Computed values

compound; space group; functional; average distance from the K site to its 4 nearest neighbors [Å]
monoclinic K₂Pb₂S₃; #12; HSE; 3.098